BaMg6Zn2 (P4/mmm, tetragonal) / DFT-r2SCAN / absorption of a small sphere in water (400 to 700 nm) 11 μm²/μm³ / absorption of a small sphere in water (700 to 1350 nm) 3.1 μm²/μm³
TaGa2 (Cmcm, orthorhombic) / DFT-r2SCAN / absorption of a small sphere in water (400 to 700 nm) 11 μm²/μm³ / absorption of a small sphere in water (700 to 1350 nm) 5.8 μm²/μm³
SrPd4Sn6 (I-42m, tetragonal) / DFT-r2SCAN / absorption of a small sphere in water (400 to 700 nm) 16 μm²/μm³ / absorption of a small sphere in water (700 to 1350 nm) 4.7 μm²/μm³
skutterudite EuRu4P12 / DFT-r2SCAN / absorption of a small sphere in water (400 to 700 nm) 4.7 μm²/μm³ / absorption of a small sphere in water (700 to 1350 nm) 3.7 μm²/μm³
Ni7Cu (Fm-3m, cubic) / DFT-r2SCAN / absorption of a small sphere in water (400 to 700 nm) 15 μm²/μm³ / absorption of a small sphere in water (700 to 1350 nm) 3.6 μm²/μm³
Hf2Ru5GaSi2 (P4/mbm, tetragonal) / DFT-r2SCAN / absorption of a small sphere in water (400 to 700 nm) 8.9 μm²/μm³ / absorption of a small sphere in water (700 to 1350 nm) 3.0 μm²/μm³
rhombohedral chromium sesquiselenide / DFT-r2SCAN / absorption of a small sphere in water (400 to 700 nm) 11 μm²/μm³ / absorption of a small sphere in water (700 to 1350 nm) 4.8 μm²/μm³
Hf2Pd3Cu2 (C2/m, monoclinic) / DFT-r2SCAN / absorption of a small sphere in water (400 to 700 nm) 12 μm²/μm³ / absorption of a small sphere in water (700 to 1350 nm) 4.7 μm²/μm³
HfPd5 (Cmmm, orthorhombic) / DFT-r2SCAN / absorption of a small sphere in water (400 to 700 nm) 11 μm²/μm³ / absorption of a small sphere in water (700 to 1350 nm) 4.9 μm²/μm³
Mg5AgGa2 (Pbam, orthorhombic) / DFT-r2SCAN / absorption of a small sphere in water (400 to 700 nm) 7.9 μm²/μm³ / absorption of a small sphere in water (700 to 1350 nm) 2.2 μm²/μm³
Au4ZnIn (Imma) / DFT-r2SCAN / absorption of a small sphere in water (400 to 700 nm) 20 μm²/μm³ / absorption of a small sphere in water (700 to 1350 nm) 2.0 μm²/μm³
CaYPt10 (Pmmm, orthorhombic) / DFT-r2SCAN / absorption of a small sphere in water (400 to 700 nm) 16 μm²/μm³ / absorption of a small sphere in water (700 to 1350 nm) 3.8 μm²/μm³
Sr2Pd2In3 (C2/m, monoclinic) / DFT-r2SCAN / absorption of a small sphere in water (400 to 700 nm) 25 μm²/μm³ / absorption of a small sphere in water (700 to 1350 nm) 6.4 μm²/μm³
TlCrBr3 (Pm-3m, cubic) / r²SCAN+U+rVV10 / absorption of a small sphere in water (400 to 700 nm) 1.1 μm²/μm³ / absorption of a small sphere in water (700 to 1350 nm) 19 μm²/μm³
TiNiRh4Zn2 (P4/mmm) / DFT-r2SCAN / absorption of a small sphere in water (400 to 700 nm) 9.6 μm²/μm³ / absorption of a small sphere in water (700 to 1350 nm) 3.4 μm²/μm³
NdAuIn (P-62m, hexagonal) / DFT-r2SCAN / absorption of a small sphere in water (400 to 700 nm) 14 μm²/μm³ / absorption of a small sphere in water (700 to 1350 nm) 4.4 μm²/μm³
Mg2In3Sn2 (P-1, triclinic) / DFT-r2SCAN / absorption of a small sphere in water (400 to 700 nm) 4.7 μm²/μm³ / absorption of a small sphere in water (700 to 1350 nm) 1.4 μm²/μm³
InHfS2 (R-3m) / DFT-r2SCAN / absorption of a small sphere in water (400 to 700 nm) 25 μm²/μm³ / absorption of a small sphere in water (700 to 1350 nm) 6.1 μm²/μm³
Hf3Cu4Ga2 (C2/m, monoclinic) / DFT-r2SCAN / absorption of a small sphere in water (400 to 700 nm) 18 μm²/μm³ / absorption of a small sphere in water (700 to 1350 nm) 6.1 μm²/μm³
Pt2PdSb (P4/mmm) / DFT-r2SCAN / absorption of a small sphere in water (400 to 700 nm) 9.7 μm²/μm³ / absorption of a small sphere in water (700 to 1350 nm) 4.7 μm²/μm³
Pd4Bi (Imma, orthorhombic) / DFT-r2SCAN / absorption of a small sphere in water (400 to 700 nm) 15 μm²/μm³ / absorption of a small sphere in water (700 to 1350 nm) 4.0 μm²/μm³
Y4GaSbTe2 (P2/m, monoclinic) / r²SCAN+rVV10 / absorption of a small sphere in water (400 to 700 nm) 15 μm²/μm³ / absorption of a small sphere in water (700 to 1350 nm) 8.6 μm²/μm³
Ag2Au2Ga3 (C2/m, monoclinic) / DFT-r2SCAN / absorption of a small sphere in water (400 to 700 nm) 13 μm²/μm³ / absorption of a small sphere in water (700 to 1350 nm) 3.2 μm²/μm³
Sc6Ru5In (Immm, orthorhombic) / DFT-r2SCAN / absorption of a small sphere in water (400 to 700 nm) 15 μm²/μm³ / absorption of a small sphere in water (700 to 1350 nm) 6.4 μm²/μm³
Nb6OsPt (Pm-3, cubic) / DFT-r2SCAN / absorption of a small sphere in water (400 to 700 nm) 9.8 μm²/μm³ / absorption of a small sphere in water (700 to 1350 nm) 2.7 μm²/μm³
Sr3Au2Zn2P4 (P-3m1, trigonal) / DFT-r2SCAN / absorption of a small sphere in water (400 to 700 nm) 8.0 μm²/μm³ / absorption of a small sphere in water (700 to 1350 nm) 2.0 μm²/μm³
MgAgAuGa (F-43m, cubic) / DFT-r2SCAN / absorption of a small sphere in water (400 to 700 nm) 10 μm²/μm³ / absorption of a small sphere in water (700 to 1350 nm) 5.6 μm²/μm³
ScTiNi4 (F-43m, cubic) / DFT-r2SCAN / absorption of a small sphere in water (400 to 700 nm) 15 μm²/μm³ / absorption of a small sphere in water (700 to 1350 nm) 2.4 μm²/μm³
ScCoSn3 (Cmmm, orthorhombic) / DFT-r2SCAN / absorption of a small sphere in water (400 to 700 nm) 12 μm²/μm³ / absorption of a small sphere in water (700 to 1350 nm) 4.1 μm²/μm³
AgIn4F12 (I4/mmm) / DFT-r2SCAN / absorption of a small sphere in water (400 to 700 nm) 1.7 μm²/μm³ / absorption of a small sphere in water (700 to 1350 nm) 37 μm²/μm³
NdRhSi3 (I4mm, tetragonal) / DFT-r2SCAN / absorption of a small sphere in water (400 to 700 nm) 12 μm²/μm³ / absorption of a small sphere in water (700 to 1350 nm) 4.7 μm²/μm³
HoB2C2 (P4/mbm, tetragonal) / DFT-r2SCAN / absorption of a small sphere in water (400 to 700 nm) 25 μm²/μm³ / absorption of a small sphere in water (700 to 1350 nm) 15 μm²/μm³